DFT results

crystal  space group  case  theory  N(E) within ~0.4 eV of EF [states/eV per atom]
nickel palladium carbide (Ni3Pd3C2)  C2  -  AM05  0.525
intermetallic Pd2CuSn  P4/mmm  neutral V_Cu center, supercell of 32 atoms  r2SCAN+D3(BJ)-ATM  0.356